Hg3 Mg2 S4 Te1 (No. 160); DFT-r2SCAN; heat of formation -0.65 eV/atom
HfPtSe3Te (P3m1); vdW-DF; heat of formation -0.85 eV/atom
ordered Al₀.₅In₀.₅Se (No. 8); DFT-r2SCAN; heat of formation -0.71 eV/atom
C3 Nb2 Ta1 (No. 187); DFT-HSE06 (remark: doubtful: it includes the strain energy of another functional's geometry); heat of formation -0.23 eV/atom
Be4 K1 Li2 Na1 Sb4 (No. 12); PET-OMAD-S (machine-learned potential); heat of formation -0.22 eV/atom
Hf2 N4 Zr1 (No. 12); DFT-r2SCAN; heat of formation -1.85 eV/atom
Ag2 In4 Ti1 (No. 123); DFT-HSE06; heat of formation -0.08 eV/atom
Au1 Ga1 Pt1 (No. 194); DFT-HSE06 (remark: doubtful: it includes the strain energy of another functional's geometry); heat of formation -0.33 eV/atom
Cl3 F1 (No. 36); r²SCAN+D4; heat of formation -0.32 eV/atom
Al3 Cu1 Ni1 Pt1 (No. 99); DFT-r2SCAN; heat of formation -0.64 eV/atom
In1 Ti3 Zn2 (No. 123); DFT-r2SCAN; heat of formation -0.22 eV/atom
BeCdZn2Se4 (Cm); DFT-PBEsol; heat of formation -0.63 eV/atom